| Crystal | System | Method | Remark | Core-level Cr 2p3/2 binding energy (from the vacuum level of the adsorbate-free surface, calibrated to one measured line) [eV] |
|---|---|---|---|---|
| α-cristobalite SiO2(101) with 4.9 single silanols per nm² | Cr atom (in CrHO3; bonded to 3 O, and to O of the surface) of the adsorbed product of the step O-CrO2Cl* + H2O → O-CrO2(OH)* + HCl (earlier: CrO2Cl2 binds at O-H and loses Cl as HCl), coverage 0.61 per nm² | HSE06 ΔSCF on r²SCAN+rVV10 geometries | its lab check passed, but had no case like this; its calibration, in a metal, may not carry over; the product may have lower forms; less sure, as electrons probably drifted into a level that the hole pulls down; functionals disagree widely; less sure for a transition metal in a compound | 586.74 |